Computed values

Crystal, Space group, Case, Method, Remark, Result
YNbSn intermetallic, P4/nmm, "neutral Y self-interstitial, 24-atom supercell, referenced to the pure elements", PET-OMat-S (machine-learned potential), -, formation energy 3.78 eV
Nb3V3IrAu intermetallic, R3, -, PBEsol, -, formation energy from the elements -0.25 eV atom⁻¹
ordered GeTe1.5S0.5, C2, -, PBEsol, -, VRH shear modulus G 11.45 GPa; aggregate Young's modulus Y (VRH) 28.75 GPa; frequency of the highest optical mode at Γ in the computed cell 346.3 cm⁻¹; enthalpy of mixing ΔH_mix from the I-42d end members GeS2 and GeTe2 6.952 meV atom⁻¹; VRH Poisson's ratio 0.256; polycrystalline longitudinal sound velocity 2.582 km/s
MoCrC2, P-3m1, -, PBEsol, -, D(E) averaged from about 0.4 eV below to about 0.4 eV above E_F 0.476 states/eV per atom
LaPdGa5 intermetallic, P4/mmm, "neutral vacancy on the Ga sublattice (3-fold site), 28-atom supercell, referenced to the pure elements", r2SCAN, -, formation energy 0.78 eV
SrCa5Ag6 intermetallic, P2/m, -, r²SCAN+rVV10+SOC, -, D(E) averaged from about 0.4 eV below to about 0.4 eV above E_F 0.656 states/eV per atom
Sr2Ca6Ir, Fm-3m, -, PET-MAD-S 1.6 (machine-learned potential), -, formation energy from the elements -0.15 eV atom⁻¹
NiTl6, P4/mmm, -, HSE06, -, average volume per atom 26.7 Å3/atom
TaPtSe2Te2, Pm, "free-standing 2D crystal, 1 ML", LDA, doubtful: it includes the strain energy of another functional's geometry, formation energy from the elements -0.35 eV atom⁻¹
ordered Ba0.5Sr0.5Au2, -, "(100)-cut slab, approximately 7 Å in thickness, {11-20}-oriented in the parent hexagonal frame, silver in place of the outermost gold", r2SCAN, -, computed bandgap 0.00 eV
cesium bismuth fluoride Cs2BiF6, Fm-3m, "(111) surface plane, d_slab = 21.5 Å", PBEsol, -, computed bandgap 0.00 eV
Pt2Co3Rh5Ni6 intermetallic, Fmm2, -, r2SCAN, -, net spin moment 1.01 Bohr magnetons per atom
calcium yttrium selenide CaY5Se6, C2/m, "(010) surface plane, d_slab = 6.0 Å", BEEF-vdW, -, work function φ 3.23 eV
ordered Cd0.8Zn0.2Te, I-4, "(100) surface plane, d_slab = 20.2 Å", PET-OMAD-S (machine-learned potential), -, surface energy σ 0.50 J m⁻²
W2ReS5Se, Cm, "free-standing 2D crystal, 1 ML", LDA (VWN), -, D(E) averaged from about 0.2 eV below to about 0.2 eV above E_F 0.491 states/eV per atom
Ni7In3, C2/m, "(010) surface, 5.7 Å film", r2SCAN, -, average distance from each atom to its closest neighbor 2.499 angstrom; film thickness t from the outermost nuclear positions 4.329 angstrom; closest atom–atom distance 2.400 angstrom
ordered AlP0.25Sb0.75, R3m, "neutral vacancy on the Sb sublattice (site 3 of 3), 32-atom supercell, referenced to the pure elements", r2SCAN, -, formation energy 3.86 eV
In2GaPSb2, I-4m2, "(100) surface plane, d_slab = 8.7 Å", HISS, doubtful: it includes the strain energy of another functional's geometry, surface energy σ 0.56 J m⁻²
Ag2Cu intermetallic, P-3m1, -, SOGGA, -, D(E) averaged from about 0.4 eV below to about 0.4 eV above E_F 0.287 states/eV per atom
Mg2Ir5GaB2, P4/mbm, -, r2SCAN, -, D(E) averaged from about 0.4 eV below to about 0.4 eV above E_F 0.264 states/eV per atom
Fe3Sn7 intermetallic, Im-3m, "neutral C in an interstitial position, tin-rich, 40 atoms/cell", r²SCAN+SOC, -, formation energy 2.36 eV
MgRh2Zn2, -, "(100) film, about 14 Å thick (on the ordered crystal's own axes), with Cd for the outermost Zn", vdW-DF-cx, -, work function φ 3.86 eV
Ta3W intermetallic, -, "(110)-cut slab, about 9 Å thick, with vanadium in place of the outermost tungsten", HSE06, -, computed bandgap 0.00 eV
titanium aluminum nitride TiAl3N4, I4/mmm, "neutral vacancy on the Al sublattice (site 1 of 2), 40 atoms/cell", r2SCAN, -, D(E) averaged from about 0.4 eV below to about 0.4 eV above E_F 0.214 states/eV per atom
LaPd6Te2, Cm, "neutral Pd vacancy (next to 4 La and 8 Pd), 36-atom cell", r2SCAN, -, average nearest-neighbor outward relaxation at the defect site -0.008 angstrom; maximum displacement of a host atom from its unrelaxed position 0.090 angstrom
GeS2 (germanium disulphide), Fdd2, "(100) surface plane, d_slab = 9.2 Å", WC, -, E_vac − E_VBM 5.45 eV
iron carbide Fe5C2, C2/c, "(001) surface plane, d_slab = 9.7 Å", HSE06, -, computed bandgap 0.00 eV
Mn2Ga3 intermetallic, P4/m, -, MACE-MPA-0 (machine-learned potential), -, formation energy from the elements -0.11 eV atom⁻¹
Co2NiGa3 intermetallic, P-3m1, "(10-10) surface plane, d_slab = 3.5 Å", PBEsol+DMFT, -, computed bandgap 0.00 eV
CdC4N2H4Cl2, C2/m, "(100) surface plane, d_slab = 11.5 Å", PBEsol, -, surface energy σ 0.06 J m⁻²
Ru2Zn11In intermetallic, Pmma, middle one of the dopant pairs, OFR2, doubtful: it includes the strain energy of another functional's geometry, pair interaction energy (negative = attractive) -0.075 eV
calcium manganese tantalum oxide Ca2MnTaO6, P21/m, -, PBEsol, -, net spin moment 0.40 Bohr magnetons per atom